First-principles data

VSi₂ [Fm3̄m] / rSCAN (remark: doubtful: it includes the strain energy of another functional's geometry) / structural energy difference relative to the P6422 form: 595.2 meV/atom
TaAl₂ [Fddd] / OFR2 (remark: doubtful: it includes the strain energy of another functional's geometry) / structural energy difference relative to the P6422 form: -24.79 meV/atom